r2SCAN meta-GGA predicts that a Ga atom (bonded to 5 O; 3.31 Å from the defect) at interstitial H (charge -1; as a hydroxyl; nearest metals Zn at 2.3 Å, Zn at 2.5 Å, Zn at 2.6 Å, Zn at 2.6 Å and Ga at 2.8 Å) in amorphous Ga-Zn oxide (Ga:Zn = 1:1) (remark: such values missed their lab check; a learned potential made the glass; metals trap two of the electrons) has a quadrupole interaction constant C_Q of the ⁷¹Ga nucleus of 10.5 MHz and a quadrupole asymmetry parameter η of 0.42.

LAK on r2SCAN geometries predicts that a Ga atom (with a share of the trapped electrons; neighbours O at 1.94, 1.99 and 2.13 Å; nearest metal Ga at 2.92 Å; 1.89 Å from the defect) at an O vacancy (charge 0; the missing O was bonded to 3 Ga; nearest metals Ga at 1.9 Å, Ga at 2.2 Å, Ga at 2.4 Å, Ga at 2.6 Å and Ga at 3.9 Å) in amorphous In-Ga oxide (In:Ga = 1:5) (remark: such values missed their lab check; a learned potential made the glass; the sign means little, as η is near 1) has a quadrupole interaction constant C_Q of the ⁷¹Ga nucleus of -27.9 MHz and a quadrupole asymmetry parameter η of 0.95.

r2SCAN meta-GGA gives a Ga atom (bonded to 4 O; to 5 O without the defect; 2.47 Å from the defect) at an O vacancy holding one H (charge +1; as H on metal; the missing O was bonded to 2 Ga and 1 Zn; nearest metals Ga at 2.1 Å, Zn at 2.4 Å, Ga at 2.5 Å, Ga at 2.6 Å and Zn at 3.2 Å) in amorphous Ga-Zn oxide (Ga:Zn = 2:1) (remark: such values missed their lab check; a learned potential made the glass) a quadrupole interaction constant C_Q of the ⁷¹Ga nucleus of 14.7 MHz and a quadrupole asymmetry parameter η of 0.66.

LAK on r2SCAN geometries gives a Ga atom (neighbours O at 1.81, 1.85, 1.87 and 1.88 Å; nearest metal Ga at 2.79 Å; 3.96 Å from the defect) at an O vacancy (charge +2; the missing O was bonded to 1 In and 2 Ga; nearest metals In at 2.2 Å, Ga at 2.4 Å, Ga at 2.8 Å, Ga at 2.9 Å and Zn at 3.0 Å) in amorphous In-Ga-Zn-O (In:Ga:Zn = 1:3:2) (remark: such values missed their lab check; a learned potential made the glass) a quadrupole interaction constant C_Q of the ⁷¹Ga nucleus of -22.6 MHz and a quadrupole asymmetry parameter η of 0.26.

LAK on r2SCAN geometries gives a Ga atom (bonded to 4 O; 3.55 Å from the defect) at interstitial H (charge -1; as H on metal; nearest metals Ga at 1.5 Å, Ga at 2.5 Å, Ga at 2.8 Å, Ga at 3.2 Å and Ga at 3.4 Å) in Ga₂O₃ in the amorphous state (remark: such values missed their lab check; a learned potential made the glass; usually not the lowest form at this charge) a quadrupole interaction constant C_Q of the ⁷¹Ga nucleus of -5.7 MHz.

r2SCAN with semicore states gives a Ga atom (bonded to 5 O at 1.84 to 2.08 Å) in amorphous Ga-Zn oxide (Ga:Zn = 5:1) (defect-free, quenched sample 7) (remark: such values missed their lab check; a learned potential made the glass) a quadrupole interaction constant C_Q of the ⁷¹Ga nucleus of 24.1 MHz.

LAK on r2SCAN geometries gives a Ga atom (bonded to 5 O at 1.84 to 2.19 Å) in amorphous In-Ga-Zn-O (In:Ga:Zn = 3:2:1) (quenched structure 7, no defects) (remark: such values missed their lab check; a learned potential made the glass; the sign means little, as η is near 1) a quadrupole interaction constant C_Q of the ⁷¹Ga nucleus of -17.6 MHz.

LAK on r2SCAN geometries gives a Ga atom (neighbours O at 1.86, 1.91, 1.98, 2.00 and 2.14 Å; nearest metal Ga at 2.81 Å; 3.72 Å from the defect) at an O vacancy (charge +2; the missing O was bonded to 1 In and 2 Ga; nearest metals Ga at 1.8 Å, In at 2.1 Å, Ga at 2.6 Å, Ga at 3.2 Å and In at 3.3 Å) in amorphous InGaO_x (In/Ga = 1/2) (remark: such values missed their lab check; a learned potential made the glass; includes a lasting rearrangement of the glass) a quadrupole interaction constant C_Q of the ⁷¹Ga nucleus of 13.4 MHz and a quadrupole asymmetry parameter η of 0.47.

LAK on r2SCAN geometries predicts that a Ga atom (bonded to 4 O; 3.03 Å from the defect) at an O vacancy holding one H (charge +1; as H on metal; the missing O was bonded to 1 In and 2 Ga; nearest metals Ga at 2.0 Å, In at 2.1 Å, Ga at 2.2 Å, Ga at 3.1 Å and In at 3.6 Å) in amorphous In-Ga-Zn-O (In:Ga:Zn = 1:4:1) (remark: such values missed their lab check; a learned potential made the glass; the sign means little, as η is near 1) has a quadrupole interaction constant C_Q of the ⁷¹Ga nucleus of -13.8 MHz.

r2SCAN meta-GGA gives a Ga atom (bonded to 4 O; 3.86 Å from the defect) at an O vacancy holding one H (charge +1; as H on metal; the missing O was bonded to 4 Zn; nearest metals Zn at 2.0 Å, Zn at 2.0 Å, Zn at 2.9 Å, Zn at 2.9 Å and Zn at 3.3 Å) in amorphous In-Ga-Zn-O (In:Ga:Zn = 1:3:6) (remark: such values missed their lab check; a learned potential made the glass) a quadrupole interaction constant C_Q of the ⁷¹Ga nucleus of -15.5 MHz and a quadrupole asymmetry parameter η of 0.69.

r2SCAN meta-GGA predicts that a Ga atom (with a share of the trapped electrons; neighbours O at 1.93, 1.93, 2.01 and 2.05 Å; nearest metal In at 2.86 Å; 1.86 Å from the defect) at an O vacancy (charge 0; the missing O was bonded to 1 In and 2 Ga; nearest metals In at 1.5 Å, Ga at 1.9 Å, In at 3.2 Å, Ga at 3.2 Å and Ga at 3.4 Å) in amorphous InGaO_x (In/Ga = 2/1) (remark: such values missed their lab check; a learned potential made the glass; includes a lasting rearrangement of the glass) has a quadrupole interaction constant C_Q of the ⁷¹Ga nucleus of -12.0 MHz and a quadrupole asymmetry parameter η of 0.52.

LAK on r2SCAN geometries predicts that a Ga atom (bonded to 4 O; 2.82 Å from the defect) at interstitial H (charge +1; as a hydroxyl; nearest metals Ga at 2.3 Å, Zn at 2.3 Å, Zn at 2.7 Å, Ga at 2.8 Å and In at 3.0 Å) in a-InGaZnO₄ (low density, 5.53 g/cc) (remark: such values missed their lab check; a learned potential made the glass) has a quadrupole interaction constant C_Q of the ⁷¹Ga nucleus of 15.4 MHz.